Calculations on Tl2OsBr4F2 in #12 with r2SCAN+rVV10 yield an electric field gradient Vzz at Os of 15.6 ×10²¹ V/m², an EFG asymmetry parameter η at the Os site of 0.04, an absolute value of eQV_zz/h at the osmium nucleus of 325 MHz and a position of the highest-frequency peak in the osmium NQR spectrum of 163 MHz.